Simulation summary

With r2SCAN+rVV10, we obtain for the reaction O-Hf(MeCp)2(OMe)* + NH3 → O-Hf(MeCp)2(NH2)* + MeOH (co-reactant's ligand exchange; following O-H* + Hf(MeCp)2Me(OMe) → O-Hf(MeCp)2(OMe)* + CH4; the grafted Hf is bonded to one O of the surface) on α-cristobalite SiO2(101) surface with a single-silanol density of 4.9 nm⁻² (1.63 nm² cell) (remark: not checked against measurements) an adsorption energy before reaction (negative if bound) of -0.51 eV, a reaction energy (from the separated reactants to the separated products) of 0.78 eV, a reaction energy (from the separated reactants to the separated products, at the best site found) of 0.70 eV, a reaction energy (from the separated reactants to the adsorbed products, before desorption) of 0.17 eV and a desorption energy of the gaseous product of 0.61 eV.

Calculations on the etch step (*Si)3Si• + CCl4(g) → (*Si)3SiCl + CCl3(g) (the dangling bond taking Cl from CCl4) on Si(111) covered by 1 ML F (one per top Si atom) (1.15 nm² cell) with HSE06-D3(BJ)//r2SCAN+rVV10 with a CCSD(T) cluster correction (remark: not checked against measurements) yield an adsorption energy before reaction (negative if bound) of -0.44 eV, a reaction energy (from the separated reactants to the separated products) of -1.23 eV, a reaction energy (from the separated reactants to the adsorbed products, before desorption) of -1.51 eV and a desorption energy of the gaseous product of 0.28 eV.